Calculated properties

compound	symmetry	system	method	remark	result
low-density amorphous SiO2 network	-	reaction Si-O + NH3 → Si-NH2 + H-O of one molecule with one Si-O bond, for cleavage of one 1.63 Å bond selected for a low transition-state energy, where the attacked Si has 4 O neighbors and the departing O has 2 Si neighbors, with an Si–O–Si angle of 125°	transition-state theory on r2SCAN+rVV10	not checked against measurements; the glass is a bond-switching model; no tunnelling or back reaction	pre-exponential factor including the ZPE term at 25 °C (log10 of the value in s⁻¹) 14.7; log10 of the rate constant in s⁻¹ from the pre-reaction complex at 400 °C 2.6; decadic logarithm of the rate in s⁻¹, normalised per bond, with the dissolved molecules in equilibrium with 1 bar of gas at 400 °C 0.0; pre-exponential factor including the ZPE term at 400 °C (log10 of the value in s⁻¹) 13.7; log10 of the rate constant in s⁻¹ from the pre-reaction complex at 900 °C 7.0; decadic logarithm of the rate in s⁻¹, normalised per bond, with the dissolved molecules in equilibrium with 1 bar of gas at 900 °C 2.2
unmodified platinum (111)	-	ordered monolayer of the amine C6H7N (R-NH2 → RNH2*, R = phenyl), areal density 4.28 nm⁻², 2-molecule supercell	BEEF-vdW on rev-vdW-DF2 geometries	this kind of calculation missed its lab check; such changes were mostly too negative; not every molecule is bonded to the surface	work-function modification Δϕ due to the coating -1.93 eV
o-HfO2	Pca21, no. 29	O-Si pair (O_i–Si_Hf), charge +1, spin 1/2, about C1 symmetry, nucleus: O with 1 Si at 1.89 Å and 2 Hf at 2.09 to 2.17 Å, 2.39 Å from the atom with the most spin	r2SCAN on HSE06 geometries	the electron may be partly the host's own; in a test radical the isotropic part was over 25% off the all-electron value	isotropic hyperfine interaction with the oxygen-17 nucleus -7.92 MHz; axial component of the ¹⁷O hyperfine tensor, (A∥ − A_iso)/2 -9.99 MHz
water-induced Ge–Ge bond scission in the GeF3-GeH3 cluster model of germanium in aqueous solution	-	associative mechanism, in pure water, 3 extra water molecules treated explicitly	LC-ωPBE-D3(BJ)/SMD//B3LYP-D4	this method missed its lab check	ΔGPC relative to isolated reactants (T = 25 °C) 20.7 kJ mol⁻¹
decomposition of chemisorbed or physisorbed CH2CHCC to surface-bound CHCHCC and H on Al/Ru-terminated RuAl(110)	-	-	harmonic transition-state theory on r2SCAN+rVV10//rev-vdW-DF2	the same calculation in rev-vdW-DF2 missed its lab check on barriers; the slab's lower magnetic state isn't used	decadic logarithm of the forward rate coefficient in s⁻¹ at 200 °C 11.8; decadic logarithm of the forward rate coefficient in s⁻¹ at 300 °C 12.1; decadic logarithm of the forward rate coefficient in s⁻¹ at 400 °C 12.3; log₁₀(k_−1/s⁻¹), reverse step, per site with θ = 1 for each reacting adsorbate, T = 300 °C 7.7
Si at a subsurface interstitial site of the Al-terminated γ-phase TiAl(110) surface	-	indices of the four-atom cell, 1.5 Si atoms/nm², most stable site 2.15 to 5 Å deep	r2SCAN+rVV10 on rescaled rev-vdW-DF2 geometries	the same calculation in rev-vdW-DF2 missed its lab check on pure metals; the slab may have a lower magnetic state; a whole plane shifted sideways, so it may depend on the slab's size; metastable, as a structure with a displaced host atom lies over 1 eV lower	absorption energy (Si taken from solid Si, negative if exothermic) 3.08 eV
W	Im-3m, no. 229	kink in the [1-11]-directed step bounding the (110) terrace, unreconstructed, from vicinal (13 11 -4), kink spacing 9.1 Å, terrace width 9.3 Å, averaged over W atoms with coordination number 8 (cutoff 3.28 Å)	GGA-PBEsol	-	outward displacement from the bulk position normal to the vicinal surface -0.18 Å; average relative bond-length change Δd/d_bulk -2.9 %; εd − EF (occupied states only) -2.29 eV
amorphous oxide with a metal composition of In:Ga:Zn = 2:3:1	-	O atom (bonded to 2 Ga; to 2 In and 1 Ga without the defect; 1.82 Å from the defect) at an O vacancy (charge +2; the missing O was bonded to 2 Ga and 1 Zn; nearest metals Ga at 1.7 Å, Ga at 2.3 Å, Zn at 2.5 Å, Ga at 3.4 Å and Zn at 3.7 Å)	LAK on r2SCAN geometries	such values missed their lab check; a learned potential made the glass; includes a lasting rearrangement of the glass; the sign means little, as η is near 1	¹⁷O C_Q 5.75 MHz
β-phase Si3N4(0001), clean and reconstructed	-	one impact of a neutral 25 eV Ar atom, at normal incidence, aiming point 0.1 Å from the highest-lying atom (N), impact line 0.10 Å from top N and 1.47 Å from Si 0.6 Å deeper than the top, slab temperature 0 K	r2SCAN molecular dynamics	not checked against measurements; one trajectory, not a mean	exit energy of the reflected Ar 1.33 eV; fraction of incident energy retained by the reflected Ar 5.3 %; final polar angle of the scattered Ar atom relative to the surface normal 47 degrees; Ar scattering angle on reflection (0 = undeflected) 133 degrees
Co(acac)2(g) + NH2(g) → Co(CH3C(O)CHC(CH2)O)(acac)(g) + NH3(g)	-	acac: acetylacetonate	ωB97M-V//ωB97X-D3(BJ)	-	Eckart tunnelling correction κ for the highest-energy TS at 100 °C 8; Eckart tunnelling correction κ for the highest-energy TS at 200 °C 3.5; Eckart tunnelling correction κ for the highest-energy TS at 300 °C 2.4; Eckart tunnelling correction κ for the highest-energy TS at 400 °C 1.9
cristobalite-like GeSe2	I-42d, no. 122	Bi substituting for Ge	r2SCAN+rVV10	-	nearest-neighbor Bi-Se distance (charge state +1) 2.67 Å; Bi off-site displacement, q = +1 0.47 Å; nearest-neighbor Bi-Se distance (charge state -1) 2.74 Å; Bi off-site displacement, q = -1 0.55 Å
3C-SiC	F-43m, no. 216	vanadium substituting for Si, ground-state structure at each charge state q	HSE	a charge isn't stable at this strain; not checked against measurements	formation energy shift for q = -1 at EF = EV under -2% in-plane biaxial strain on (001), energetically preferred orientation 136 meV
O_i near the a-HfO2/a-In3GaZn2O8 interface	-	5.8 Å into the amorphous In3GaZn2O8 from interface 2, bonded to 1 O at charge +2, bonded to 1 Ga + 2 In + 1 Zn at charge -2, Fermi level at the VBM of amorphous In3GaZn2O8, against O2 molecules	r²SCAN	one site in one model; the defect moves or rebonds away from this site; its depth differs with its charge; not checked against measurements	E^f (q = -1) 1.87 eV
Si2H6 on CoSi2(111), Si-terminated, precovered with iPr-amd (1.3 nm⁻²)	-	1.49 nm² cell, iPr-amd: N,N'-diisopropylacetamidinate	optB88-vdW//rev-vdW-DF2	the same calculation in rev-vdW-DF2 missed its lab check on clean surfaces	chemisorption or physisorption energy (negative if bound) -0.45 eV
reaction H2O* + Br* → HBr* + OH* on Mo/Si-terminated tetragonal MoSi2(110)	-	-	RPBE//rev-vdW-DF2	not checked against measurements	energy of reaction with all species adsorbed separately 1.00 eV
Ta(CH3)3Cl2* → Ta(CH3)3Cl* + Cl* on Si-terminated TaSi2(10-12) with 7.9 Cl nm⁻² preadsorbed	-	supercell area of 1.53 nm²	harmonic transition-state theory on RPBE//rev-vdW-DF2	the layer has a lower arrangement that the search missed; the surface itself rearranges; counts from the reactant's rearranged layer; the top may be too high, as its layer is in a higher form than the reactant's; may include a further rebuilding of the surface; no saddle was found on the path; may be too fast, as any rise to the separated fragments isn't counted	log₁₀ of the reaction probability per gas-surface collision at 300 °C, without blocking by the layer -21.3
VN	P-6m2	Al migration by the vacancy mechanism, starting from Al on N's site and a vacancy of N, whose lowest pair has Al moved to V's site	optB86b-vdW on r2SCAN geometries	not checked against measurements; a structure wasn't relaxed in its final electronic state; an upper bound; activation energies built on it missed their lab check	migration barrier within the (001) plane 2.92 eV; upper bound on the migration barrier for three-dimensional diffusion 3.14 eV; energy of the highest solute–vacancy exchange transition state above the lowest-energy solute–vacancy pair 1.90 eV
dissociation of adsorbed Al(N(CH3)2)(CH3)2 into adsorbed Al(CH3)2 and adsorbed N(CH3)2 on Al-terminated D023-ZrAl3(110)	-	-	RPBE//rev-vdW-DF2	this method puts whole depositions too far uphill	energy of reaction with all species adsorbed separately -0.21 eV
Ga-doped wurtzite ZnO with Ga on 12.5% of cation sites and charge-compensating vacancies on 6.25% of cation sites	-	zero pressure, one Zn39Ga6O48 SQS, single-domain state	HSE	the same calculation in r2SCAN+rVV10 missed its lab check	d33 10.8 pm/V; d31 -4.6 pm/V; d15 -9.2 pm/V; piezoelectric strain coefficient d33,f of a laterally clamped film, along c 6.42 pm/V
Mo(110) (clean)	-	band of the up-and-down vibration of H bonded to three Mo (mixed with the in-plane vibration of H bonded to three Mo; one mode per cell) at the reacting site after the step OH* → O* + H* (earlier: OH is adsorbed alone), 1.1 nm² surface cell	r2SCAN+rVV10	the product may have lower forms	contribution of the assigned motion to the band 67 %
c-BN	-	C-C pair (C_N–C_N), charge state +1, total spin 1/2, approximate point group C2v	r2SCAN on HSE06 geometries	-	summed spin population Σρ(B) 0.09 electrons; summed spin population Σρ(C) 0.26 electrons; summed spin population Σρ(N) 0.66 electrons
aqueous F⁻-induced Si–Si bond cleavage in SiH3–SiH3, a cluster model for silicon	-	associative pathway, 4 additional explicit waters, etchant concentration 1 mol/L	ωB97M-V/SMD//B3LYP-D4	this method missed its lab check; no saddle was found, so a constrained structure stands in for it	electronic energy of TS2 (Si–Si bond cleavage) relative to separated reactants 42.4 kJ mol⁻¹; ΔEel(TS3, Si–O formation) vs. separated reactants 38.0 kJ mol⁻¹
gaseous Mo(NtBu)(NH2)2	-	name: diamido(tert-butylimido)molybdenum	binary-encounter-Bethe (BEB) theory on G0W0 levels//ωB97X-D3(BJ)	not checked against measurements; a ground state's spin is unsure	total electron-impact ionization cross section at 50 eV 25.6 Å²; total electron-impact ionization cross section at 70 eV 26.8 Å²; total electron-impact ionization cross section at 100 eV 25.9 Å²; total electron-impact ionization cross section at 200 eV 20.4 Å²; total electron-impact ionization cross section at 500 eV 11.9 Å²; total electron-impact ionization cross section at 1000 eV 7.20 Å²
unmodified tantalum (110)	-	ordered monolayer of the alkyne C10H18 (R-C≡CH → RCC* + ½ H2, R = octyl)	BEEF-vdW on rev-vdW-DF2 geometries	this kind of calculation missed its lab check	surface density that minimises the energy per adsorbed molecule (3.72, 4.35 and 5.21 compared) 4.35 molecules/nm²